Q: What does r2SCAN+D3(BJ) give for tin(IV) sulfide in R-3m, No. 166 (at the lattice parameters of SnSe<sub>2</sub>)?
A: The K<sub>0</sub> is 13 GPa.
In experiments on unstrained SnS2 (P-3m1), the bulk modulus is 27.9 GPa.

Q: What does M08-SO give for CaLaAuSSe2 in Cmcm (at 2 GPa)?
A: The theoretical lowest direct band-gap energy E<sub>dir</sub> is 4.009 eV.

Q: What does SOGGA11 give for Ta4RhNi in I422 (on the lattice of Ta4RhSn)?
A: The density of states N(E) averaged over approximately E<sub>F</sub> ± 0.2 eV is 0.996 states/eV per atom.

Q: What does PBEsol give for Sc<sub>6</sub>C in P-31m, No. 162?
A: The theoretical bandgap energy is 0.0 eV.

Task: estimate the r2SCAN result for Ta<sub>7</sub>Pd in Pm-3, No. 200.
Answer: cell volume per atom 18 Å³ per atom

Q: What does PBEsol give for Rb2PbHfSe4 in P1 (remark: doubtful)?
A: The hole effective mass (harmonic mean over directions) is 0.797 mₑ.

Q: What does PBEsol give for Mn<sub>5</sub>Ga<sub>2</sub>Ge in I-4m2, No. 119 (under biaxial strain of +2% in the (001) plane, other dimensions fixed) (remark: not the ground state)?
A: The magnetization M is 0.0 μB per atom.

Task: estimate the rVV10 result for NbSn<sub>4</sub>S<sub>6</sub>Se<sub>4</sub> in P3m1, No. 156.
Answer: cell volume per atom 24 Å³ per atom